DFT results

Compound, Case, Method, Remark, Harmonic frequency [cm-1]
(101)-oriented alpha-cristobalite SiO₂ with 4.9 Q3 Si-OH surface sites per nm², "gain peak (mostly the O-H stretch of hydrogen-bonded OH bonded to Si; the lower in wavenumber of 2 such) in the infrared difference spectrum (after less before, reacting groups only, field normal to the surface, 20 cm-1 line width) of the step Si-O-H* + HfCl4 → Si-O-HfCl3* + HCl (earlier: SiCl4 binds at O-H and loses Cl as HCl, then H2O replaces the grafted group's Cl with OH, releasing HCl (three times)), slab model with a cell area of 1.6 nm²", r²SCAN+rVV10, such values missed their lab check in r2SCAN+rVV10; the product may have lower forms, 3368